We ran DD-PBE0 on an O vacancy in amorphous In2O3 (in cells of 150 atoms) (Fermi level at the conduction band minimum, against ½O2) (remark: a learned potential made the glass; not checked against measurements) and found that its standard deviation over sites of the formation energy (charge +2) is 0.43 eV.

We ran HSE06 (relaxed in HSE06) on a substitutional fluorine impurity (F_O) in amorphous Ga2O3 (Fermi level at the conduction band minimum, against ½F2 and ½O2) (remark: a learned potential made the glass; not checked against measurements) and found that its standard deviation over sites of the formation energy (charge +1) is 0.33 eV.

When H interstitial in amorphous In-Si-Zn-O (In:Si:Zn = 3:1:2) (Fermi level at the conduction band minimum, against ½H2) is calculated with HISS (remark: a learned potential made the glass; not checked against measurements; some of its traps are shallow in r2SCAN, and may ionise in a larger cell), the standard deviation over sites of the formation energy (charge -1) is 0.46 eV.

When substitutional hydrogen on an oxygen site, H_O, in amorphous aluminum tin zinc oxide (Al:Sn:Zn = 1:2:4) (Fermi level at the conduction band minimum, against ½O2 and ½H2) is calculated with DD-PBE0 (remark: a learned potential made the glass; not checked against measurements; some of its traps are shallow in r2SCAN, and may ionise in a larger cell; at some sites another trap is over 1 eV lower), the standard deviation over sites of the formation energy (charge -1) is 0.62 eV.

We ran HSE06 (relaxed in HSE06) on O interstitial in amorphous In-Zn-O (In:Zn = 1:3) (Fermi level at the conduction band minimum, against ½O2) (remark: a learned potential made the glass; not checked against measurements, and a related check on crystals missed) and found that its standard deviation over sites of the formation energy (charge -2) is 0.22 eV.